compound, space group, case, method, remark, electrical resistivity in the T → 0 limit [μΩ-cm], residual resistivity per unit defect concentration [μΩ cm per % of sites]
W, No. 229, "randomly distributed Cr_W substitutional defects, c = 6.0/100 per lattice site, no phonons, direction-averaged", LDA + Kubo-Greenwood on PBEsol geometries, "the extrapolation to zero broadening is over 20% unsure; spin-orbit coupling, which is left out, would probably raise it", 1.8, 0.30